{"compound": "orthorhombic Pca2₁ Hf0.5Zr0.5O2", "system": "(001) film, +2% biaxial strain, one Hf16Zr16O64 SQS", "method": "r2SCAN+rVV10", "mean Hf charge state from Bader partitioning, positive for electron loss [e]": 2.73, "mean Zr charge state from Bader partitioning, positive for electron loss [e]": 2.69, "mean O charge state from Bader partitioning, positive for electron loss [e]": -1.36}
{"compound": "non-crystalline Ga-Zn oxide of metal composition Ga:Zn = 2:1", "system": "Zn atom (bonded to 4 O; 3.32 Å from the defect) at an O vacancy holding one H (charge -1; as H on metal; the missing O was bonded to 3 Ga; nearest metals Ga at 1.8 Å, Ga at 2.4 Å, Ga at 2.5 Å, Ga at 2.6 Å and Zn at 3.0 Å)", "method": "DFT-r2SCAN", "remark": "such values missed their lab check; a learned potential made the glass; metals trap two of the electrons, and in HSE06 such forms are almost never as stable as charge +1", "zinc-67 quadrupolar coupling C_Q [MHz]": 26.9, "ηQ": 0.25}
{"compound": "NO on the AlN(0001) surface with 3/4 ML NH2 and 1/4 ML NH3 on the top Al atoms", "system": "non-dissociative adsorption, θ = 1.00 nm⁻²", "method": "r2SCAN+rVV10", "remark": "the slab has an unscreened polarization field", "net Bader charge of the adsorbate [e]": -0.11, "E_vac(after adsorption) − E_vac(before adsorption) [eV]": 0.27, "magnitude of the net Hirshfeld spin moment on the adsorbate [Bohr magnetons]": 0.99}
{"compound": "GaN", "system": "fluorine–fluorine defect pair (F_{i}–F_{i}), charge -1, spin 1/2, about Cs symmetry, nucleus: Ga with 4 N at 1.92 to 1.95 Å, 4.02 Å from the atom with the most spin, mean of 2 alike", "method": "DFT-HSE06", "e²qQ/h for ⁶⁹Ga [MHz]": -4.71, "quadrupolar asymmetry parameter ηQ": 0.55, "Voronoi atomic spin population ρ [electrons]": 0.001, "atomic p spin population ρp (PAW sphere) [electrons]": 0.001, "Nd↑ − Nd↓ in the atom's PAW sphere [electrons]": 0.001}
{"compound": "amorphous Al2O3 with 7.2 OH per nm²", "system": "reaction [C3H7O]* + MoO2Cl2 → Cl* + [C3H7O]MoO2Cl at a full inhibitor layer of isopropanol (bound by iPrOH + OH* → C3H7O* + H2O; 3.6 per nm²), 1.11 nm² cell", "method": "r2SCAN+rVV10", "remark": "not checked against measurements; from a constrained structure, not a true saddle; one patch of a glass that a learned potential made; the constraint may raise the top; the slab has a lower form; the true top may be higher", "TS energy relative to separated reactants [eV]": -0.01, "activation energy Ea referenced to the adsorbed state [eV]": 0.56}
{"compound": "amorphous HfO2 with 6.7 OH per nm²", "system": "C atom (bonded to 2 H, C and Al; one of 3 alike) of intact adsorbed AlEt3, coverage 0.84 per nm²", "method": "PBEsol ΔSCF on r2SCAN+rVV10 geometries", "remark": "not checked against measurements; one small patch, and a learned potential made the glass", "carbon 1s core-electron binding energy shift (ΔCEBE) from C bonded to 2 H, C and Al in an isolated Al(C₂H₅)₃ molecule [eV]": -1.92}
{"compound": "gas-phase reaction SiH3OCH(CH3)2 → CH3C(CH3)O + SiH4", "method": "r2SCAN+rVV10//PBE0-D3(BJ)", "remark": "the same calculation in ωB97M-V missed its lab check on main-group barriers", "enthalpy barrier at 298 K for one step [kJ/mol]": 262.6}
{"compound": "NTa", "space_group": "Fm-3m, No. 225", "system": "hydrogen atoms randomly occupying nitrogen lattice sites, 2.9 defects per 100 lattice sites, i.e. 6% of the N sublattice", "method": "r2SCAN on PBEsol geometries", "remark": "the perfect host distorts too", "density of states at the Fermi level [states/(eV atom)]": 0.29}
{"compound": "zinc-blende BP", "space_group": "F-43m", "system": "interstitial Cu, with the pure elements as reservoirs", "method": "DFT-HSE06", "remark": "a lower state may be missing; not checked against measurements", "ΔHf (EF = E_VBM + Eg/2) [eV]": 3.98, "equilibrium charge state for a mid-gap Fermi level [e]": 1, "formation energy E_f of the defect with charge +1 for a Fermi level at the top of the valence band [eV]": 3.00}
{"compound": "added lithium atom in amorphous silicon oxycarbide with 9% C and no H", "system": "EF halfway between the valence and conduction band edges", "method": "HSE06 on r2SCAN geometries", "remark": "not checked against measurements; the glass is a bond-switching model", "energetically favoured charge state [e]": 1}
{"compound": "added La atom in a-Si:H (H content 10 at.%)", "system": "for q = +3, averaged over cells with only the lowest-energy site of each counted", "method": "DFT-r2SCAN", "remark": "a learned potential made the glass", "total spin moment of the cell [Bohr magnetons]": 0}
{"compound": "gaseous Cr(CO)3", "method": "PBE0-D3(BJ)", "remark": "a ground state's spin is unsure", "magnitude of the dipole moment [D]": 0.92, "E_HOMO [eV]": -5.12, "calculated H-L gap [eV]": 2.23, "ZPVE [kJ/mol]": 58.4, "S° at T = 298 K [J/(mol K)]": 387, "strongest IR band position (harmonic) [cm⁻¹]": 2066}